Calculated properties

1. ZrMo2C [P63/mmc]: r2SCAN+SOC DOS near EF (about ±0.2 eV) 0.694 states/eV per atom